Calculated properties

Q: What does SevenNet-0+D3(BJ) (machine-learned potential) give for TaNbP2 [Imm2] (remark: without LO-TO splitting)?
A: The highest phonon wavenumber at q = 0 (without LO–TO splitting) is 340 1/cm.

Task: estimate the GLLB-SC result for GeSiP2 [P3m1] (at 0.5 GPa) (remark: doubtful).
Answer: electron effective mass 0.38 m_e

Task: estimate the RPBE result for ordered PbZr0.5Ti0.5O3 [No. 25] (+2% biaxial strain in the (010) plane).
Answer: calculated smallest direct gap 2.440 eV

Q: What does rev-vdW-DF2 give for Ge2BiSbS5 [No. 160] (+1.6% uniaxial strain along [0001], other dimensions held)?
A: The energy relative to the unstrained structure is 0.595 meV/atom and the tension-positive uniaxial stress is 0.580 GPa.

Task: estimate the DFT (PBE) result for a sheet of SnSe.
Answer: EA 3.40 eV

Q: What does DFT (PBE) give for Ba2LaRuO6 [No. 148]?
A: The magnetic moment per atom is 0.30 Bohr magnetons per atom.

Q: What does DFT (PBEsol) give for ordered Hf0.5Ti0.5N [No. 123] (-0.5% biaxial strain in the (100) plane)?
A: The lattice parameter c is 4.346 Å, the D_calc is 10.17 g/cm^3, the mean NN distance is 2.173 Å, the shortest Ti–neighbor distance in the first coordination shell is 2.173 Å, the maximum distance from Ti to its first-shell neighbors is 2.187 Å and the lattice strain perpendicular to the (100) planes is 0.308 %.

Q: What does PW91 give for ordered Zr0.25Hf0.75O2 [No. 8] (remark: doubtful)?
A: The directionally averaged hole effective mass (harmonic mean) is 1.118 m_e.

Task: estimate the DFT (PBE) result for La2PN [P4/mmm].
Answer: formation enthalpy -1.19 eV/atom

Q: What does PET-OMat-S (machine-learned potential) give for ordered Sn1.5Ge1.5Pb2 [No. 44]?
A: The V/N is 35.2 Å³ per atom.

Task: estimate the GFN1-xTB (tight binding) result for W3MoS2Se6 [P3m1] (-1.2% uniaxial strain along [11-20]).
Answer: calculated smallest direct gap 1.539 eV

Q: What does PET-OMat-S (machine-learned potential) give for RuCo3Si4 [No. 146] (+1.5% shear strain between [0001] and [1-100])?
A: The energy relative to the unstrained structure is 0.831 meV/atom and the τ is 1.567 GPa.